Calculated properties

Task: estimate the r2SCAN-D4/SMD//B3LYP-D4 result for the wet-etch step in which aqueous NH2OH, reacting through its O, breaks the Mo-O bond of MoO2(OH)-OMoO2OH (cluster model for MoO3) (3 additional explicit H₂O, etchant at 1 mol L⁻¹, path starting with binding of the new group at the metal center) (remark: this method missed its lab check; the change with temperature is unreliable; rough, as its top isn't a saddle; the metal has fewer neighbors than in many solids, so may react far more easily than its film; the metal may hold too few waters; ωB97M-V's barriers on metals are below measured ones; forms with a further bridge, which can be much lower, were left out).
Answer: log10 of the Eyring rate per bond in s⁻¹ (80 °C, 1 mol/L of etchant) 5.9

Task: estimate the LC-ωPBE-D3(BJ)/SMD//B3LYP-D4 result for the Ge(OH)3-OSiH3 + H2PO4⁻ reaction (aqueous, Ge-O cleavage, SiGe oxide cluster model) (3 additional explicit water molecules, 1 M etchant, associative mechanism) (remark: this method missed its lab check; the change with temperature is unreliable).
Answer: log10 of the Eyring rate per bond in s⁻¹ (80 °C, 1 mol/L of etchant) 6.7 and log10 of the Eyring rate per bond in s⁻¹ (160 °C, 1 mol/L of etchant) 5.9

Q: What does r2SCAN-D4/SMD//B3LYP-D4 give for the aqueous cleavage of the Si-Cl bond of Si(SiH3)3-Cl (a cluster model of silicon after a halogen's etch) by water (helped by F⁻) (3 extra explicit H2O, [etchant] = 1 M, direct route, no adduct) (remark: this method missed its lab check; the change with temperature is unreliable; rough, as its top isn't a saddle)?
A: The log10 of the Eyring rate per bond in s⁻¹ (80 °C, 1 mol/L of etchant) is 4.4.

Q: What does r2SCAN-D4/SMD//B3LYP-D4 give for the aqueous cleavage of the Si-Si bond of Si(OH)-Si under the dimer of a nine-atom cage cut from Si(100) and capped with H (a cluster model of silicon) by F⁻ (3 further explicit waters, etchant at 1 mol/L, associative path) (remark: this method missed its lab check; the change with temperature is unreliable)?
A: The log10 of the Eyring rate per bond in s⁻¹ (80 °C, 1 mol/L of etchant) is 3.4.

Task: estimate the LC-ωPBE-D3(BJ)/SMD//B3LYP-D4 result for the aqueous cleavage of the Si-N bond of Si(OSiH3)2(OH)-NHSiH3 (a cluster model of silicon oxynitride) by acid hydrolysis with H3O⁺ (3 further explicit waters, etchant at 1 mol/L, associative path) (remark: this method missed its lab check; the change with temperature is unreliable; ωB97M-V's Si-N barriers are far below those from measured etch rates).
Answer: log10 of the Eyring rate per bond in s⁻¹ (80 °C, 1 mol/L of etchant) 3.4 and log10 of the Eyring rate per bond in s⁻¹ (160 °C, 1 mol/L of etchant) 3.3

Task: estimate the ωB97M-V/C-PCM//B3LYP-D4 result for the acid hydrolysis of the Si-O bond in the silicon oxynitride cluster model SiF3-OSi(NH2)3 by aqueous H3O⁺ (3 additional explicit water molecules, 1 M etchant, associative mechanism) (remark: this method missed its lab check; the change with temperature is unreliable).
Answer: log10 of the Eyring rate per bond in s⁻¹ (80 °C, 1 mol/L of etchant) 8.8 and log10 of the Eyring rate per bond in s⁻¹ (160 °C, 1 mol/L of etchant) 8.7

Q: What does PBE0-D3(BJ)/SMD//B3LYP-D4 give for aqueous Si–N hydrolysis of the Si(NHSiH3)2(NH2)-NH2 cluster model of SiN_x with water as the attacking species (3 additional explicit water molecules, pure water, associative mechanism) (remark: this method missed its lab check; the change with temperature is unreliable; ωB97M-V's Si-N barriers are far below those from measured etch rates)?
A: The log10 of the Eyring rate per bond in s⁻¹ (80 °C, in pure water) is 0.4 and the log10 of the Eyring rate per bond in s⁻¹ (160 °C, in pure water) is 1.1.

Task: estimate the PBE0-D3(BJ)/SMD//B3LYP-D4 result for aqueous Si–N hydrolysis of the Si(NH2)2F-NHSiH3 cluster model of SiN_x with water as the attacking species (no further explicit waters, etchant at 1 mol/L, associative path) (remark: this method missed its lab check; the change with temperature is unreliable; probably overstates the barrier, as another protonated group would leave first; ωB97M-V's Si-N barriers are far below those from measured etch rates).
Answer: log10 of the Eyring rate per bond in s⁻¹ (80 °C, in pure water) -2.9 and log10 of the Eyring rate per bond in s⁻¹ (160 °C, in pure water) 0.0

Task: estimate the ωB97M-V/C-PCM//B3LYP-D4 result for H2PO4⁻-assisted hydrolysis of the Si–O bond in Si(OH)2F-OSi(OH)3 (SiO2 cluster model) in aqueous solution (3 additional explicit water molecules, 1 M etchant, associative mechanism) (remark: this method missed its lab check; the change with temperature is unreliable).
Answer: log10 of the Eyring rate per bond in s⁻¹ (80 °C, 1 mol/L of etchant) 2.4 and log10 of the Eyring rate per bond in s⁻¹ (160 °C, 1 mol/L of etchant) 4.0

Q: What does LC-ωPBE-D3(BJ)/SMD//B3LYP-D4 give for Si-C cleavage by F⁻(aq) in Si(OH)3-C(SiH3)3 (cluster model for SiC or SiCO) (3 additional explicit water molecules, 1 M etchant, associative mechanism) (remark: this method missed its lab check; the change with temperature is unreliable)?
A: The log10 of the Eyring rate per bond in s⁻¹ (80 °C, 1 mol/L of etchant) is -3.2.

Q: What does LC-ωPBE-D3(BJ)/SMD//B3LYP-D4 give for the oxidation of the Si–Ge bond in the SiGe cluster model SiH(SiH3)2-GeH3 by HO2⁻ in water (1 M etchant, +3 explicit H2O, multi-step oxidation) (remark: this method missed its lab check; the change with temperature is unreliable; ωB97M-V's barriers for Ge and SiGe are far above those from measured etch rates)?
A: The log10 of the Eyring rate per bond in s⁻¹ (80 °C, 1 mol/L of etchant) is 0.6.

Task: estimate the LC-ωPBE-D3(BJ)/SMD//B3LYP-D4 result for Si-Si bond cleavage in Si(OH)3-SiH2OH (a cluster model of silicon) by F⁻ in aqueous solution (3 additional explicit water molecules, 1 M etchant, associative mechanism) (remark: this method missed its lab check; the change with temperature is unreliable; a lower path may exist).
Answer: log10 of the Eyring rate per bond in s⁻¹ (80 °C, 1 mol/L of etchant) -1.0

Q: What does DLPNO-CCSD(T)/CBS//B3LYP-D4 plus ωB97M-V/SMD solvation give for the aqueous cleavage of the Si-C bond of Si(OH)2F-CH3 (a cluster model of a low-k organosilicate) by water (3 further explicit waters, in pure water, direct path with no adduct) (remark: this method missed its lab check; the change with temperature is unreliable)?
A: The log10 of the Eyring rate per bond in s⁻¹ (80 °C, in pure water) is -17.9 and the log10 of the Eyring rate per bond in s⁻¹ (160 °C, in pure water) is -14.0.

Q: What does ωB97M-V/C-PCM//B3LYP-D4 give for the aqueous cleavage of the Si-O bond of Si(OSiH3)2(NH2)-OSiH3 (a cluster model of silicon oxynitride) by water (3 further explicit waters, in pure water, associative path) (remark: this method missed its lab check; the change with temperature is unreliable)?
A: The log10 of the Eyring rate per bond in s⁻¹ (80 °C, in pure water) is -2.4 and the log10 of the Eyring rate per bond in s⁻¹ (160 °C, in pure water) is -1.6.

Q: What does LC-ωPBE-D3(BJ)/SMD//B3LYP-D4 give for the splitting of SiH2(OH)-Si(SiH3)(GeH3)2 (a cluster standing in for SiGe) at its Si-Si bond by HF in water (3 additional explicit water molecules, 1 M etchant, associative mechanism) (remark: this method missed its lab check; the change with temperature is unreliable)?
A: The log10 of the Eyring rate per bond in s⁻¹ (80 °C, 1 mol/L of etchant) is -1.3.

Q: What does r2SCAN-D4/SMD//B3LYP-D4 give for the aqueous cleavage of the Si-N bond of Si(NH2)3-NHCH3 (a cluster model of SiCN) by F⁻ (3 further explicit waters, etchant at 1 mol/L, associative path) (remark: this method missed its lab check; the change with temperature is unreliable; ωB97M-V's Si-N barriers are far below those from measured etch rates)?
A: The log10 of the Eyring rate per bond in s⁻¹ (80 °C, 1 mol/L of etchant) is 1.3.

Q: What does PBE0-D3(BJ)/SMD//B3LYP-D4 give for the hydrolytic cleavage of Si–H by liquid water in the Si(GeH3)3–H cluster representing SiGe (3 additional explicit water molecules, pure water, associative mechanism) (remark: this method missed its lab check; the change with temperature is unreliable)?
A: The log10 of the Eyring rate per bond in s⁻¹ (80 °C, in pure water) is -7.9 and the log10 of the Eyring rate per bond in s⁻¹ (160 °C, in pure water) is -5.6.

Task: estimate the PBE0-D3(BJ)/SMD//B3LYP-D4 result for the aqueous cleavage of the Ti-N bond of Ti(OOH)(OH)2-NHTi(OH)3 (a cluster model of titanium nitride in peroxide) by H2O2 (keeping its O-O bond) (3 additional explicit H₂O, etchant at 1 mol L⁻¹, path starting with binding of the new group at the metal center) (remark: this method missed its lab check; the change with temperature is unreliable; the metal has fewer neighbors than in many solids, so may react far more easily than its film; the metal may hold too few waters; ωB97M-V's barriers on metals are below measured ones; forms with a further bridge, which can be much lower, were left out).
Answer: log10 of the Eyring rate per bond in s⁻¹ (80 °C, 1 mol/L of etchant) 1.9

Task: estimate the r2SCAN-D4/SMD//B3LYP-D4 result for the aqueous-phase Ge–Ge cleavage reaction of GeH2F-GeH3 (a cluster model for Ge) with F⁻ (3 extra explicit H2O, [etchant] = 1 M, direct route, no adduct) (remark: this method missed its lab check; the change with temperature is unreliable; ωB97M-V's barriers for Ge and SiGe are far above those from measured etch rates).
Answer: log10 of the Eyring rate per bond in s⁻¹ (80 °C, 1 mol/L of etchant) -6.6

Task: estimate the LC-ωPBE-D3(BJ)/SMD//B3LYP-D4 result for the aqueous oxidation of the Si-As bond of Si(OH)3-AsH2 (a cluster model of arsenic-doped silicon) by peracetic acid (1 M etchant, +3 explicit H2O, multi-step oxidation) (remark: this method missed its lab check; the change with temperature is unreliable; B3LYP-D4 and ωB97M-V disagree, so the saddle may be misplaced).
Answer: log10 of the Eyring rate per bond in s⁻¹ (80 °C, 1 mol/L of etchant) -4.1

Task: estimate the r2SCAN-D4/SMD//B3LYP-D4 result for the aqueous cleavage of the Sn-O bond of Sn(OH)3-OZn(OH)(H2O)2 (a cluster model of an oxide of In, Ga, Zn or Sn, such as IGZO or ITO) by HF2⁻ (3 further explicit waters, etchant at 1 mol/L, a path on which the metal first binds the new group) (remark: this method missed its lab check; the change with temperature is unreliable; the metal has fewer neighbors than in many solids, so may react far more easily than its film; the metal may hold too few waters; ωB97M-V's barriers on metals are below measured ones; forms with a further bridge, which can be much lower, were left out).
Answer: log10 of the Eyring rate per bond in s⁻¹ (80 °C, 1 mol/L of etchant) 3.2

Q: What does LC-ωPBE-D3(BJ)/SMD//B3LYP-D4 give for HF-mediated In–As bond scission in the InAs model cluster InCl2(H2O)-AsH2 in water (3 additional explicit H₂O, etchant at 1 mol L⁻¹, path starting with binding of the new group at the metal center) (remark: this method missed its lab check; the change with temperature is unreliable; the metal has fewer neighbors than in many solids, so may react far more easily than its film; the metal may hold too few waters; ωB97M-V's barriers on metals are below measured ones)?
A: The log10 of the Eyring rate per bond in s⁻¹ (80 °C, 1 mol/L of etchant) is 3.9.

Q: What does ωB97M-V/C-PCM//B3LYP-D4 give for Ge–Si bond oxidation by H2O2 in aqueous solution for the Ge(OSiH3)3-SiH3 cluster model of SiGe beneath its native oxide (1 M etchant, +3 explicit H2O, multi-step oxidation) (remark: this method missed its lab check; the change with temperature is unreliable; ωB97M-V's barriers for Ge and SiGe are far above those from measured etch rates)?
A: The log10 of the Eyring rate per bond in s⁻¹ (80 °C, 1 mol/L of etchant) is -1.7.

Task: estimate the PBE0-D3(BJ)/SMD//B3LYP-D4 result for the hydrolysis of the Si–C bond in Si(CH2SiH3)2F-CH2SiH3 (a cluster model of SiC or SiCO) by water in aqueous solution (3 additional explicit water molecules, pure water, associative mechanism) (remark: this method missed its lab check; the change with temperature is unreliable).
Answer: log10 of the Eyring rate per bond in s⁻¹ (80 °C, in pure water) -14.8 and log10 of the Eyring rate per bond in s⁻¹ (160 °C, in pure water) -11.2

Task: estimate the LC-ωPBE-D3(BJ)/SMD//B3LYP-D4 result for Si-N bond scission by aqueous HF in Si(NH2)3-NHSi(OH)3 (a model cluster for Si3N4) (3 additional explicit water molecules, 1 M etchant, associative mechanism) (remark: this method missed its lab check; the change with temperature is unreliable; probably overstates the barrier, as another protonated group would leave first; ωB97M-V's Si-N barriers are far below those from measured etch rates).
Answer: log10 of the Eyring rate per bond in s⁻¹ (80 °C, 1 mol/L of etchant) 7.4

Task: estimate the r2SCAN-D4/SMD//B3LYP-D4 result for the aqueous oxidation of the Si-Si bond of SiF-Si at a corner of a ten-atom cage cut from silicon and capped with H, as on a (111) face (a cluster model of silicon) by H2O2 (1 M etchant, +3 explicit H2O, multi-step oxidation) (remark: this method missed its lab check; the change with temperature is unreliable).
Answer: log10 of the Eyring rate per bond in s⁻¹ (80 °C, 1 mol/L of etchant) 3.2

Q: What does r2SCAN-D4/SMD//B3LYP-D4 give for Si–O bond cleavage in SiH2(OH)–OSiH3 (hydrogen silsesquioxane cluster model) by F⁻ in aqueous solution (3 additional explicit water molecules, 1 M etchant, associative mechanism) (remark: this method missed its lab check; the change with temperature is unreliable; rough, as its top isn't a saddle)?
A: The log10 of the Eyring rate per bond in s⁻¹ (80 °C, 1 mol/L of etchant) is 3.8.

Q: What does r2SCAN-D4/SMD//B3LYP-D4 give for the aqueous cleavage of the Ge-O bond of GeH(GeH3)2-OH (a cluster model of germanium) by HF2⁻ (3 additional explicit water molecules, 1 M etchant, associative mechanism) (remark: this method missed its lab check; the change with temperature is unreliable)?
A: The log10 of the Eyring rate per bond in s⁻¹ (80 °C, 1 mol/L of etchant) is 5.4.

Q: What does PBE0-D3(BJ)/SMD//B3LYP-D4 give for Y–O bond cleavage in YCl2(H2O)-OY(OH)2(H2O) (a cluster model of Y2O3) by HF together with H3O⁺ in aqueous solution (3 more waters included explicitly, 1 mol dm⁻³ etchant with its components already associated, metal first takes up the new ligand) (remark: this method missed its lab check; the change with temperature is unreliable; the metal has fewer neighbors than in many solids, so may react far more easily than its film; the metal may hold too few waters; ωB97M-V's barriers on metals are below measured ones; forms with a further bridge, which can be much lower, were left out)?
A: The log10 of the Eyring rate per bond in s⁻¹ (80 °C, 1 mol/L of preassociated etchant) is 5.4.

Q: What does PBE0-D3(BJ)/SMD//B3LYP-D4 give for Si-N bond scission by aqueous H3PO4 in Si(NH2)2(OH)-NH2 (a model cluster for Si3N4) (3 additional explicit water molecules, 1 M etchant, associative mechanism) (remark: this method missed its lab check; the change with temperature is unreliable; ωB97M-V's Si-N barriers are far below those from measured etch rates)?
A: The log10 of the Eyring rate per bond in s⁻¹ (80 °C, 1 mol/L of etchant) is 6.4 and the log10 of the Eyring rate per bond in s⁻¹ (160 °C, 1 mol/L of etchant) is 7.8.

Task: estimate the ωB97M-V/C-PCM//B3LYP-D4 result for Si-Ge bond breaking by OH⁻(aq) in SiGe modeled as a SiH3-GeH3 cluster (3 additional explicit water molecules, 1 M etchant, associative mechanism) (remark: this method missed its lab check; the change with temperature is unreliable; ωB97M-V's barriers for Ge and SiGe are far above those from measured etch rates).
Answer: log10 of the Eyring rate per bond in s⁻¹ (80 °C, 1 mol/L of etchant) 4.6

Task: estimate the LC-ωPBE-D3(BJ)/SMD//B3LYP-D4 result for H3PO4-assisted hydrolysis of the Si–O bond in the SiO2 cluster model Si(OSiH3)2F-OSiH3 in aqueous solution (3 additional explicit water molecules, 1 M etchant, associative mechanism) (remark: this method missed its lab check; the change with temperature is unreliable).
Answer: log10 of the Eyring rate per bond in s⁻¹ (80 °C, 1 mol/L of etchant) 2.0 and log10 of the Eyring rate per bond in s⁻¹ (160 °C, 1 mol/L of etchant) 2.0